Simulation summary

Compound & Case & Theory & Remark & Result \\
\hline
monoclinic-phase (001) HfO2 on top of a-SiO2 & interstitial Hf (charge +4; 1.4 Å into the amorphous SiO2 from the interface; nearest its centre are Hf at 0.0 Å, O at 1.9 Å and O at 2.0 Å) in a stack & PBEsol on HSE06 geometries & atoms' shifts narrowly missed their lab check; one small model of the interface; includes a wider rearrangement of the stack; atoms move off their sites & initial-state contribution to the defect-induced O 1s binding-energy shift of an atom 3.3 Å from the defect's center 1.52 eV; initial-state contribution to the defect-induced Si 2p binding-energy shift of an atom 3.3 Å from the defect's center 1.13 eV; initial-state contribution to the defect-induced Hf 4f binding-energy shift of an atom 3.3 Å from the defect's center 1.06 eV; initial-state contribution to the defect-induced Hf 4f binding-energy shift of an atom 3.5 Å from the defect's center 1.40 eV; initial-state contribution to the defect-induced Si 2p binding-energy shift of an atom 3.5 Å from the defect's center 1.51 eV; initial-state contribution to the defect-induced Si 2p binding-energy shift of an atom 3.6 Å from the defect's center 1.01 eV \\
α-cristobalite SiO2(101) with 4.9 Si-H per nm² & reaction Si-H* + aniline → Si-NHPh* + H2, 1.63 nm² cell & ωB97M-V//r²SCAN+rVV10 & r2SCAN+rVV10 missed its lab check on barriers & energy barrier with respect to the adsorbed state 2.02 eV; energy of the transition state with respect to the separated reactants 1.51 eV \\